DFT results

With r2SCAN, we obtain for ZnIr₃Pu₂ (R-3m) an absolute local spin moment on Pu including SOC of 4.36 μ_B.
Calculations on Gd₃Fe₄CmO₁₂ (Pm) with r2SCAN+U yield an absolute local spin moment on Gd including SOC of 6.82 μ_B, an absolute local spin moment on Fe including SOC of 3.93 μ_B, an absolute local spin moment on curium including SOC of 6.18 μ_B and a total m_s (with SOC) of 0.14 μB per formula unit.
With r2SCAN, we obtain for Ir₃RhSr₂Sb₄ (P-4m2) an absolute local spin moment on Rh including SOC of 0.29 μ_B and a total m_s (with SOC) of 0.49 μB per formula unit.
Calculations on Ru₂FeTa₃ (Cmmm) with r2SCAN yield an absolute local spin moment on Fe including SOC of 2.19 μ_B.
With r2SCAN, we obtain for ZnIrNi₃ (P2₁/c) an absolute local spin moment on Ir including SOC of 0.35 μ_B and a total m_s (with SOC) of 1.74 μB per formula unit.
Calculations on BiFe₂Sc₆ (Immm) with r2SCAN yield an absolute local spin moment on Sc including SOC of 0.25 μ_B, an absolute local spin moment on Fe including SOC of 2.00 μ_B and a total m_s (with SOC) of 1.27 μB per formula unit.
With r2SCAN+U, we obtain for Ba2AcUO6 (P21/c) an absolute local spin moment on U including SOC of 0.84 μ_B and a total m_s (with SOC) of 0.95 μB per formula unit.
With r2SCAN+rVV10, we obtain for PaSc₂Cs₂Te₆ (C2/m) an absolute local spin moment on Pa including SOC of 0.95 μ_B and a total m_s (with SOC) of 0.93 μB per formula unit.
Calculations on Cr₂Ra₂KF₁₁ (I4/mmm) with r2SCAN+U yield an absolute local spin moment on Cr including SOC of 2.37 μ_B.
Calculations on NiTi₅Sb₂ (I4/mcm) with r2SCAN yield an absolute local spin moment on Ni including SOC of 0.37 μ_B and a total m_s (with SOC) of 2.50 μB per formula unit.
With r2SCAN, we obtain for Ga₂CuIr₂NiTi₂ (P-4m2) an absolute local spin moment on Ni including SOC of 0.75 μ_B.
With r2SCAN, we obtain for Zr3Ti2Au3 (P63/mcm) an absolute local spin moment on Zr including SOC of 0.18 μ_B, an absolute local spin moment on Ti including SOC of 0.32 μ_B and a total m_s (with SOC) of 1.85 μB per formula unit.
Calculations on CuAg₃Sb₃Se₈ (R-3m) with r2SCAN yield an absolute local spin moment on Cu including SOC of 0.38 μ_B and a total m_s (with SOC) of 1.17 μB per formula unit.
Calculations on Ir₂RhCo (Cm) with r2SCAN yield an absolute local spin moment on Co including SOC of 1.98 μ_B.
With r2SCAN+U, we obtain for Ba2MnPuO6 (Fm-3m) an absolute local spin moment on Mn including SOC of 3.86 μ_B, an absolute local spin moment on Pu including SOC of 2.42 μ_B and a total m_s (with SOC) of 6.86 μB per formula unit.
With r2SCAN+rVV10, we obtain for SnY₄SbN (Cmcm) an absolute local spin moment on Y including SOC of 0.13 μ_B and a total m_s (with SOC) of 1.55 μB per formula unit.